r²SCAN+rVV10 gives a trigonal PtSe2 (0001)/cubic Li2Se (111) junction, coincidence cell 2 (remark: this method failed a lab check: work of separation) a work of separation W_sep of 0.305 J m-2. r²SCAN+rVV10 predicts that a cubic VN (100)/cubic Ir2P (100) junction, coincidence cell 3 has a work of separation W_sep of 3.27 J m-2, a shortest interfacial contact distance of 2.12 Å and a CPD of -1.37 eV. r²SCAN+rVV10 gives Pnma MoO3(100) on Fd-3m ZnGa2O4(100) a work of separation W_sep of 0.813 J m-2, a shortest interfacial contact distance of 1.90 Å and an interfacial dipole energy of -0.227 eV. r²SCAN+rVV10 predicts that a tetragonal PbClF (001)/orthorhombic PdSe2 (001) junction has a work of separation W_sep of 0.392 J m-2, a shortest interfacial contact distance of 3.33 Å and an interfacial dipole energy of 0.211 eV. r²SCAN+rVV10 predicts that R-3m CdCl2(0001) on C2/m MnPS3(001) has a work of separation W_sep of 0.190 J m-2, a shortest interfacial contact distance of 3.45 Å and an interfacial dipole energy of -0.0220 eV. r²SCAN+rVV10 predicts that R-3m RbTmO2(0001) on F-43m BAs(111)B has a work of separation W_sep of 0.539 J m-2, a shortest interfacial contact distance of 3.56 Å and an interfacial dipole energy of -4.84 eV. r²SCAN+rVV10 gives a tetragonal Cu2HgSiTe4 (001)/cubic BeSe (110) junction a work of separation W_sep of 0.207 J m-2, a shortest interfacial contact distance of 2.60 Å and an interfacial dipole energy of 0.368 eV. r²SCAN+rVV10 predicts that a tetragonal BaSrTi2O6 (100) [perovskite (110)]/cubic GaN (110) junction has a work of separation W_sep of 1.92 J m-2 and a shortest interfacial contact distance of 1.88 Å. r²SCAN+rVV10 predicts that a tetragonal MgF2 (110)/monoclinic Ta2O5 (100) junction has a work of separation W_sep of 0.914 J m-2, a shortest interfacial contact distance of 2.06 Å and an interfacial dipole energy of 0.238 eV. r²SCAN+rVV10 gives a tetragonal HfSiO4 (110)/cubic Na2Te (110) junction a work of separation W_sep of 0.905 J m-2, a shortest interfacial contact distance of 2.20 Å and an interfacial dipole energy of 0.980 eV. r²SCAN+rVV10 gives Fm-3m Al(111) on Fddd Ag2SO4(001) (remark: this method failed a lab check: work of separation) a work of separation W_sep of 1.36 J m-2. r²SCAN+rVV10 predicts that a trigonal Ti2O (0001)/hexagonal Li3P (0001) junction, coincidence cell 3 (remark: this method failed a lab check: work of separation) has a work of separation W_sep of 1.32 J m-2. r²SCAN+rVV10 predicts that a cubic Cu (111)/cubic K2Te (111) junction (remark: this method failed a lab check: work of separation) has a work of separation W_sep of 0.547 J m-2. r²SCAN+rVV10 predicts that a cubic KCl (100)/tetragonal HfGeO4 (001) junction has a work of separation W_sep of 0.281 J m-2, a shortest interfacial contact distance of 2.75 Å and an interfacial dipole energy of -1.01 eV. r²SCAN+rVV10 gives Fm-3m ScSe(100) on Fm-3m MgO(100) (remark: this method failed a lab check: work of separation) a work of separation W_sep of 0.373 J m-2. r²SCAN+rVV10 predicts that a cubic SrTiO3 (110)/orthorhombic ZrGeTe4 (010) junction has a work of separation W_sep of 0.364 J m-2, a shortest interfacial contact distance of 2.79 Å and an interfacial dipole energy of 0.0809 eV. r²SCAN+rVV10 gives P63mc CdS(10-10) on Pm-3m BaZrO3(100) a work of separation W_sep of 0.742 J m-2, a shortest interfacial contact distance of 2.19 Å and an interfacial dipole energy of 2.48 eV. r²SCAN+rVV10 predicts that P42/mnm SnO2(100) on R-3c TeO3(01-12), fit 2 has a work of separation W_sep of 1.67 J m-2, a shortest interfacial contact distance of 1.92 Å and an interfacial dipole energy of -1.42 eV. r²SCAN+rVV10 predicts that a cubic ZnTe (110)/cubic NbRuSb (110) junction has a work of separation W_sep of 1.85 J m-2, a shortest interfacial contact distance of 2.64 Å and an interfacial dipole energy of -0.114 eV. r²SCAN+rVV10 gives a cubic SrO (100)/4H SiC (11-20) junction a work of separation W_sep of 1.86 J m-2, a shortest interfacial contact distance of 1.82 Å and an interfacial dipole energy of -5.43 eV. r²SCAN+rVV10 predicts that a hexagonal La (0001)/cubic Li3Sb (110) junction (remark: this method failed a lab check: work of separation) has a work of separation W_sep of 1.38 J m-2. r²SCAN+rVV10 gives the rock salt-type LiF (110)–Be (0001) interface (remark: this method failed a lab check: a work of adhesion's change between two substrates) a work of separation W_sep of 0.480 J m-2, a work of adhesion (limited to the metal's work of cohesion) of 0.482 J m-2 and an equilibrium wetting angle θ_eq of 139 deg. r²SCAN+rVV10 gives Pm-3m CsCl(110) on Fm-3m BaS(100) a work of separation W_sep of 0.310 J m-2, a shortest interfacial contact distance of 3.35 Å and an interfacial dipole energy of -0.273 eV. r²SCAN+rVV10 gives a tetragonal MgF2 (110)/cubic KCl (110) junction, coincidence cell 4 a work of separation W_sep of 0.664 J m-2, a shortest interfacial contact distance of 2.37 Å and an interfacial dipole energy of 2.59 eV. r²SCAN+rVV10 predicts that the La-terminated X1 oxyorthosilicate-type La2SiO5 (010)–V (110) interface (remark: this method failed a lab check: a work of adhesion's change between two substrates) has a work of separation W_sep of 1.96 J m-2, a work of adhesion (limited to the metal's work of cohesion) of 1.96 J m-2 and an equilibrium wetting angle θ_eq of 109 deg. r²SCAN+rVV10 predicts that a cubic ZnSe (100)/rhombohedral CaCN2 (01-12) junction has a work of separation W_sep of 0.708 J m-2, a shortest interfacial contact distance of 2.08 Å and an interfacial dipole energy of 1.55 eV. r²SCAN+rVV10 predicts that a trigonal Ta2C (10-10)/orthorhombic AlGaN2 (010) [wurtzite (10-10)] junction (remark: this method failed a lab check: work of separation) has a work of separation W_sep of 4.67 J m-2. r²SCAN+rVV10 gives a cubic SrMg (100)/cubic LiF (100) junction (remark: this method failed a lab check: work of separation) a work of separation W_sep of 0.278 J m-2. r²SCAN+rVV10 predicts that I41/a CaWO4(001) on P-1 HfZrO4(001) [baddeleyite (001)] has a work of separation W_sep of 2.20 J m-2, a shortest interfacial contact distance of 2.21 Å and an interfacial dipole energy of -0.240 eV. r²SCAN+rVV10 predicts that a cubic Au (100)/cubic CsPbCl3 (100) junction (remark: this method failed a lab check: work of separation) has a work of separation W_sep of 0.587 J m-2. r²SCAN+rVV10 gives a cubic SrCl2 (111)/hexagonal InN (11-20) junction a work of separation W_sep of 0.653 J m-2, a shortest interfacial contact distance of 2.59 Å and an interfacial dipole energy of 0.0908 eV. r²SCAN+rVV10 gives a cubic Au (110)/tetragonal AlInP2 (100) [zincblende (110)] junction (remark: this method failed a lab check: work of separation) a work of separation W_sep of 1.58 J m-2.